First-principles data

2H-copper aluminum dioxide [P63/mmc, no. 194], P replacing Al, 1 in 8 / r2SCAN meta-GGA / unit cell dimension a: 2.887 Å / c lattice constant: 11.36 Å / average bond length at the dopant site (6 nearest neighbors): 2.052 Å / atomic volume change ΔΩ/Ω0: 3.474 %
Pd12 Sc3 Zr1 [P4/mmm, no. 123], Ta replacing Sc (site 2 of 2), 1 in 6 / r2SCAN meta-GGA / unit cell dimension a: 3.972 Å / c lattice constant: 15.90 Å / average bond length at the dopant site (12 nearest neighbors): 2.777 Å / atomic volume change ΔΩ/Ω0: -0.532 %
Hf2VIn [P4/mmm] / r2SCAN meta-GGA / unit cell dimension a: 3.390 Å / c lattice constant: 6.848 Å
Ni7 Si1 [Fm-3m, no. 225] / r2SCAN meta-GGA / unit cell dimension a: 6.950 Å
In1 Pd12 Sb3 [P4/mmm, no. 123] / r2SCAN meta-GGA / unit cell dimension a: 4.018 Å / c lattice constant: 16.03 Å
Ba2 O6 Re1 Sr1 [C2/m, no. 12] / r2SCAN meta-GGA / unit cell dimension a: 10.42 Å / b-axis lattice constant: 6.014 Å / c lattice constant: 6.117 Å
Cd3 Hg2 Se5 [Cm, no. 8] / HSE06 hybrid DFT / unit cell dimension a: 14.43 Å / b-axis lattice constant: 13.07 Å / c lattice constant: 10.66 Å
C1 Cr2 Pd2, (10-11) surface slab, about 7 Å thick (on the ordered crystal's own axes) / DFT (PBEsol) (remark: doubtful) / unit cell dimension a: 2.775 Å / b-axis lattice constant: 17.31 Å / mean nearest-neighbor separation: 2.198 Å / height difference Δz between the highest and lowest atoms: 6.108 Å
La3IrPt [C2/m] / r2SCAN meta-GGA / unit cell dimension a: 15.14 Å / b-axis lattice constant: 4.341 Å / c lattice constant: 9.866 Å
Au7 Mn1 [C2/m, no. 12] / DFT (PBEsol) / unit cell dimension a: 5.751 Å / b-axis lattice constant: 5.750 Å / c lattice constant: 8.571 Å
Hf1 Nb2 Sb1 [Cmcm, no. 63] / r2SCAN meta-GGA / unit cell dimension a: 4.401 Å / b-axis lattice constant: 20.21 Å / c lattice constant: 3.608 Å
Ge4 Ni5 Pd3 [Pm, no. 6], Zn replacing Pd (site 1 of 3), 1 in 6 / r2SCAN meta-GGA / unit cell dimension a: 5.064 Å / b-axis lattice constant: 3.693 Å / c lattice constant: 8.366 Å / average bond length at the dopant site (13 nearest neighbors): 2.759 Å / atomic volume change ΔΩ/Ω0: 0.018 %
Al1 Ir1 Mn1 Nb1 [F-43m, no. 216], Ga replacing Al, 12.5% Ga / r2SCAN meta-GGA / unit cell dimension a: 6.088 Å / average bond length at the dopant site (8 nearest neighbors): 2.649 Å / atomic volume change ΔΩ/Ω0: 0.030 %
As4 Ni3 Pd1 Sr2 [P-4m2, no. 115], Sb replacing As (site 3 of 3), 5% Sb / r2SCAN meta-GGA / unit cell dimension a: 4.303 Å / c lattice constant: 9.718 Å / average bond length at the dopant site (5 nearest neighbors): 2.687 Å / atomic volume change ΔΩ/Ω0: 1.050 %
Ge4 S2 Sn1 Te3 [Cm, no. 8] / DFT (PBEsol) / unit cell dimension a: 7.035 Å / b-axis lattice constant: 4.062 Å / c lattice constant: 17.05 Å
Mg3 Pd4 Y1 [P4/mmm, no. 123], Zr replacing Y, 1 in 4 / r2SCAN meta-GGA / unit cell dimension a: 4.646 Å / c lattice constant: 6.337 Å / average bond length at the dopant site (14 nearest neighbors): 2.980 Å / atomic volume change ΔΩ/Ω0: -1.115 %
Cu6 Pd1 Pt5 [P2/m, no. 10] / DFT (PBEsol) / unit cell dimension a: 4.461 Å / b-axis lattice constant: 5.477 Å / c lattice constant: 6.518 Å
Al2 As3 In6 P5 [P1, no. 1] / r2SCAN meta-GGA / unit cell dimension a: 4.144 Å / b-axis lattice constant: 7.184 Å / c lattice constant: 14.40 Å
Mg2 Se1 Te1 [P4/mmm, no. 123], As replacing Te, 1 in 8 / r2SCAN meta-GGA / unit cell dimension a: 4.035 Å / c lattice constant: 5.685 Å / average bond length at the dopant site (6 nearest neighbors): 2.680 Å / atomic volume change ΔΩ/Ω0: -1.648 %
In1 N1 Ti3 [R-3m, no. 166], Ag replacing Ti, 1 in 21 / r2SCAN meta-GGA / unit cell dimension a: 5.998 Å / c lattice constant: 7.270 Å / average bond length at the dopant site (2 nearest neighbors): 2.330 Å / atomic volume change ΔΩ/Ω0: 0.918 %
C3 N3 P2 Ti8 [P-3m1, no. 164], S replacing P, 16.7% S / r2SCAN meta-GGA / unit cell dimension a: 3.098 Å / c lattice constant: 21.22 Å / average bond length at the dopant site (6 nearest neighbors): 2.497 Å / atomic volume change ΔΩ/Ω0: -0.038 %
C1 Cl8 Sc5 [C2/m, no. 12], N replacing Cl (site 2 of 4), 1 in 16 / r2SCAN meta-GGA / unit cell dimension a: 17.98 Å / b-axis lattice constant: 3.527 Å / c lattice constant: 12.13 Å / average bond length at the dopant site (3 nearest neighbors): 1.969 Å / atomic volume change ΔΩ/Ω0: -0.184 %
Pd4 W1 [I4/m, no. 87] / r2SCAN meta-GGA / unit cell dimension a: 6.215 Å / c lattice constant: 3.831 Å / ρ_calc: 13.68 g/cm3 / mean nearest-neighbor separation: 2.714 Å / separation of the closest pair of atoms: 2.712 Å
Sn4 Ta1 Ti1 [I4/mcm, no. 140], Zr replacing Ta, 1 in 4 / r2SCAN meta-GGA / unit cell dimension a: 6.915 Å / c lattice constant: 11.48 Å / average bond length at the dopant site (10 nearest neighbors): 2.992 Å / atomic volume change ΔΩ/Ω0: 1.421 %
Al3 N2 P1 [I-4m2, no. 119], Se replacing P, 1 in 9 / r2SCAN meta-GGA / unit cell dimension a: 3.366 Å / c lattice constant: 14.02 Å / average bond length at the dopant site (4 nearest neighbors): 2.379 Å / atomic volume change ΔΩ/Ω0: 0.484 %
Al1 Ga5 Sn1 [P4/mmm, no. 123], Cd replacing Sn, 1 in 4 / r2SCAN meta-GGA / unit cell dimension a: 4.052 Å / c lattice constant: 8.327 Å / average bond length at the dopant site (8 nearest neighbors): 2.931 Å / atomic volume change ΔΩ/Ω0: -0.627 %
Cu3 Pt1 [I4/mmm, no. 139], Au replacing Cu (site 2 of 2), 1 in 24 / r2SCAN meta-GGA / unit cell dimension a: 3.734 Å / c lattice constant: 7.310 Å / average bond length at the dopant site (12 nearest neighbors): 2.677 Å / atomic volume change ΔΩ/Ω0: 1.669 %
B2 Co1 O6 Sr2 [C2/m, no. 12], Lu replacing Sr, 1 in 6 / r2SCAN meta-GGA (remark: not the ground state) / unit cell dimension a: 9.214 Å / b-axis lattice constant: 5.052 Å / c lattice constant: 6.004 Å / average bond length at the dopant site (9 nearest neighbors): 2.449 Å / atomic volume change ΔΩ/Ω0: -0.741 %
Mg3CdZn4O8 [C2], Ni substituting for Zn (site 1 of 3), 1 in 8 / r2SCAN meta-GGA / unit cell dimension a: 7.756 Å / b-axis lattice constant: 7.919 Å / c lattice constant: 6.660 Å / average bond length at the dopant site (4 nearest neighbors): 1.985 Å / atomic volume change ΔΩ/Ω0: -0.326 %
Al5 Nb1 Ti1 W1 [P4/mmm, no. 123], Ta replacing W, 1 in 4 / r2SCAN meta-GGA / unit cell dimension a: 3.925 Å / c lattice constant: 8.246 Å / average bond length at the dopant site (12 nearest neighbors): 2.842 Å / atomic volume change ΔΩ/Ω0: 0.557 %
Cl6 Nb1 Rb1 [R-3m, no. 166] / DFT (PBEsol) / unit cell dimension a: 9.613 Å / c lattice constant: 8.608 Å
Ca1 Co1 Ge2 Mn1 [I-4m2, no. 119], Si replacing Ge, 1 in 10 / DFT (PBEsol) / unit cell dimension a: 3.922 Å / c lattice constant: 10.45 Å / average bond length at the dopant site (5 nearest neighbors): 2.353 Å / atomic volume change ΔΩ/Ω0: -0.702 %